According to WC, HfZr7 (Immm) has a mean density of states in a window of roughly ±0.2 eV centred on E$_{F}$ of 1.097 states/eV per atom. According to PBEsol, A15 Nb$_{3}$Ir (-1.2% biaxial strain in the (111) plane) has a mean density of states in a window of roughly ±0.2 eV centred on E$_{F}$ of 0.679 states/eV per atom, an E$_{strained}$ − E$_{unstrained}$ of 5.392 meV per atom and a mean in-plane stress (negative in compression) of -4.323 GPa. According to BLYP, RhPt8 (I4/mmm) has a mean density of states in a window of roughly ±0.2 eV centred on E$_{F}$ of 1.893 states/eV per atom. According to HSE06, Ti$_{2}$SbBi (R$\bar{3}$m) has a mean density of states in a window of roughly ±0.2 eV centred on E$_{F}$ of 0.615 states/eV per atom and a mean Fermi speed of 3.275 10⁵ m/s. According to HSE06, AgSbTe2 (Cmmm) (on the lattice of AuSbTe2) has a mean density of states in a window of roughly ±0.2 eV centred on E$_{F}$ of 0.233 states/eV per atom. At the revTPSS level, InBiSe2 (P4/mmm) (remark: doubtful) shows a mean density of states in a window of roughly ±0.2 eV centred on E$_{F}$ of 0.449 states/eV per atom and a mean Fermi speed of 4.732 10⁵ m/s. At the rSCAN level, PdCu (R$\bar{3}$m) shows a mean density of states in a window of roughly ±0.2 eV centred on E$_{F}$ of 0.444 states/eV per atom and a mean Fermi speed of 6.576 10⁵ m/s. At the r²SCAN level, CuAgGaBO$_{4}$ (I$\bar{4}$) (on the lattice of NaAgGaBO4) shows a mean density of states in a window of roughly ±0.2 eV centred on E$_{F}$ of 0.501 states/eV per atom. At the MS-PBEl level, Au$_{4}$CuGa (Cmmm) shows a mean density of states in a window of roughly ±0.2 eV centred on E$_{F}$ of 0.322 states/eV per atom. At the MS0 level, HfZrPtCo (F-43m) shows a mean density of states in a window of roughly ±0.2 eV centred on E$_{F}$ of 0.883 states/eV per atom, a mean Fermi speed of 3.428 10⁵ m/s, a spin polarization near E$_{F}$ of -15.03 % and a max. atomic spin moment m$_{s}$ of 1.684 μ_B. At the LDA level, CuAuAgSn$_{2}$ (P3m1) shows a mean density of states in a window of roughly ±0.2 eV centred on E$_{F}$ of 0.419 states/eV per atom. According to HSE06, MoSbBi (C2/m) has a mean density of states in a window of roughly ±0.2 eV centred on E$_{F}$ of 0.365 states/eV per atom. At the r2SCAN+D3(BJ)-ATM level, Ca6Al2O (Fm-3m) (on the lattice of Ca6In2O) shows a mean density of states in a window of roughly ±0.2 eV centred on E$_{F}$ of 1.010 states/eV per atom. According to rSCAN, Al$_{4}$N$_{3}$Sb (P$\bar{4}$m2) has a mean density of states in a window of roughly ±0.2 eV centred on E$_{F}$ of 0.296 states/eV per atom. At the PBEsol level, Au2 Ce1 Si2 (I4/mmm) (lattice parameters set to CeCu2Si2 values) shows a mean density of states in a window of roughly ±0.2 eV centred on E$_{F}$ of 1.216 states/eV per atom. At the r²SCAN level, Sr$_{4}$Ni$_{3}$Sb (Pmm2) shows a mean density of states in a window of roughly ±0.2 eV centred on E$_{F}$ of 0.575 states/eV per atom. According to WC, Ti2Zn3Rh3 (R-3m) has a mean density of states in a window of roughly ±0.2 eV centred on E$_{F}$ of 1.018 states/eV per atom. According to LDA, NbMo (C2/m) has a mean density of states in a window of roughly ±0.2 eV centred on E$_{F}$ of 0.651 states/eV per atom. At the r2SCAN+SOC level, CrFe$_{2}$Al (F$\bar{4}$3m) shows a mean density of states in a window of roughly ±0.2 eV centred on E$_{F}$ of 0.871 states/eV per atom, a max. atomic spin moment m$_{s}$ of 2.768 μ_B and a magnitude of the largest atomic orbital magnetic moment of 0.048 μ_B. According to BEEF-vdW, WTe$_{3}$ (Cmcm) (+1.8% shear strain between [001] and [100]) has a mean density of states in a window of roughly ±0.2 eV centred on E$_{F}$ of 0.406 states/eV per atom, an E$_{strained}$ − E$_{unstrained}$ of 1.429 meV per atom and a shear stress of 0.941 GPa. According to HSE03, Hf3Ti2In3 (Immm) has a mean density of states in a window of roughly ±0.2 eV centred on E$_{F}$ of 0.600 states/eV per atom. At the PBEsol level, PbSnCdTe$_{3}$ (Imm2) shows a mean density of states in a window of roughly ±0.2 eV centred on E$_{F}$ of 0.201 states/eV per atom. At the r²SCAN level, Co$_{4}$Pd$_{3}$Cu (Immm) shows a mean density of states in a window of roughly ±0.2 eV centred on E$_{F}$ of 0.715 states/eV per atom, a spin polarization near E$_{F}$ of -67.79 % and a max. atomic spin moment m$_{s}$ of 2.069 μ_B. At the PBEsol level, Co$_{3}$Ru (P$\bar{6}$m2) shows a mean density of states in a window of roughly ±0.2 eV centred on E$_{F}$ of 1.032 states/eV per atom, a mean Fermi speed of 3.348 10⁵ m/s, a spin polarization near E$_{F}$ of -19.53 %, a max. atomic spin moment m$_{s}$ of 1.609 μ_B and an element-resolved orbital moment for the most magnetic element of 0.065 μ_B. At the PBEsol level, BaAg$_{2}$As$_{2}$ (I4/mmm) (on the lattice of BaMn2As2) shows a mean density of states in a window of roughly ±0.2 eV centred on E$_{F}$ of 0.487 states/eV per atom. At the HSE06 level, Ir$_{2}$TiGa (Fm$\bar{3}$m) (on the lattice of Ir2ZnGa) shows a mean density of states in a window of roughly ±0.2 eV centred on E$_{F}$ of 0.736 states/eV per atom and a mean Fermi speed of 3.631 10⁵ m/s. According to LDA (VWN), Mn$_{4}$Ni$_{5}$ (I4/mmm) (remark: not the ground state) has a mean density of states in a window of roughly ±0.2 eV centred on E$_{F}$ of 1.132 states/eV per atom, a spin polarization near E$_{F}$ of 42.30 % and a max. atomic spin moment m$_{s}$ of 2.677 μ_B. At the mBEEF level, CoIrGe2 (P21) shows a mean density of states in a window of roughly ±0.2 eV centred on E$_{F}$ of 0.325 states/eV per atom. According to r2SCAN+rVV10, TaVSSe3 (P3m1) has a mean density of states in a window of roughly ±0.2 eV centred on E$_{F}$ of 0.548 states/eV per atom, a spin polarization near E$_{F}$ of 46.73 % and a max. atomic spin moment m$_{s}$ of 1.385 μ_B. According to HSE06, MnAl6Sn2 (P-62m) has a mean density of states in a window of roughly ±0.2 eV centred on E$_{F}$ of 0.273 states/eV per atom, a spin polarization near E$_{F}$ of -3.92 % and a max. atomic spin moment m$_{s}$ of 2.232 μ_B. According to LDA, MnPt$_{2}$Ni$_{5}$ (Cmmm) has a mean density of states in a window of roughly ±0.2 eV centred on E$_{F}$ of 1.536 states/eV per atom, a spin polarization near E$_{F}$ of -28.75 % and a max. atomic spin moment m$_{s}$ of 2.999 μ_B. According to r²SCAN, Ta$_{4}$FeZn (P4/mmm) has a mean density of states in a window of roughly ±0.2 eV centred on E$_{F}$ of 0.871 states/eV per atom.